cubic B1 N1 (space group #216), substitutional vanadium on the B site, charge 0, spin 1, about Td symmetry, nucleus: B with 4 N at 1.55 to 1.57 Å, 4.44 Å from the atom with the most spin, mean of 12 alike
functional: hybrid DFT (HSE06)
remark: in a test radical the isotropic part was over 25% off the all-electron value
smallest-magnitude principal value of the ¹¹B hyperfine tensor: -0.12 MHz
¹¹B principal hyperfine component A_2 (intermediate in magnitude): -0.17 MHz
¹¹B principal hyperfine component A_zz (largest in magnitude): 0.68 MHz
core-polarization contribution to the ¹¹B isotropic hyperfine coupling constant: 0.00 MHz